DFT results

- Hf2InTi (P4/mmm): GGA-PBEsol compression modulus 109 GPa
- Ag3Ge (Pm-3m): r²SCAN compression modulus 97 GPa
- H3MoW2 (Cmcm): MACE-MPA-0 (machine-learned potential) compression modulus 325 GPa
- AgSc2Sn (Fm-3m): GGA-PBEsol compression modulus 86 GPa